Compound & Symmetry & Functional & ΔH_f [eV per atom] \\
\hline
ZrMoC2 & R-3m & DFT (PBEsol) & -0.6 \\